Calculated properties

DFT (PBEsol) gives the A-type yttrium oxide (0001) surface (film 5.8 angstroms in thickness) a surface energy γ of 0.87 J m-2. When Y2O3 (cubic, Ia-3) is measured, the mean surface energy is 1.66 J/m² (surface enthalpy).
DFT (PBEsol) predicts that the rhombohedral Al$_2$GaInP$_4$ (11$\bar{2}$0) surface in R3m (film 7.9 angstroms in thickness) has a surface energy γ of 0.83 J m-2.
MACE-MPA-0 (machine-learned potential) gives the monoclinic Li$_4$SiGeO$_6$ (010) surface in Cm (film 9.5 angstroms in thickness) a surface energy γ of 0.61 J m-2.
SevenNet-l3i5 (machine-learned potential) gives the rhombohedral nickel subsulfide (0001) surface (film 7.1 angstroms in thickness) a surface energy γ of 0.90 J m-2.
PBE+D3(BJ) gives the orthorhombic ordered Ge$_{0.5}$Si$_{0.5}$O$_2$ (100) surface in Pmn2$_1$ (film 6.9 angstroms in thickness) (remark: doubtful: it includes the strain energy of another functional's geometry) a surface energy γ of 2.55 J m-2.
r2SCAN meta-GGA predicts that the orthorhombic PdSeS (100) surface in Pca2$_1$ (film 11.4 angstroms in thickness) (remark: doubtful: it includes the strain energy of another functional's geometry) has a surface energy γ of 0.81 J m-2.
WC gives the (10-10) surface of Al6As5P in P31m (6.0 Å film) (remark: doubtful: it includes the strain energy of another functional's geometry) a surface energy γ of 0.83 J m-2.
PET-MAD-S 1.6 (machine-learned potential) gives the monoclinic MoHfO$_5$ (010) surface in Cm (film 3.8 angstroms in thickness) a surface energy γ of 0.43 J m-2.